{"compound": "organosilicate glass (SiCOH) with one methyl group to each Si (modelled as Si22C22O33H66)", "system": "reaction Si-CH3 + CH3OH → Si-OCH3 + CH4 of one molecule with one Si-CH3 bond, at one 1.84 Å bond picked for a low transition state, with the attacked Si bonded to 3 O and 1 C, and the leaving C to 3 H and 1 Si at angles of 111°, 111° and 112° to the bond, in the product", "method": "r²SCAN+rVV10", "remark": "the glass is a bond-switching model", "distance from the attacked Si to the molecule's O [Å]": 1.62}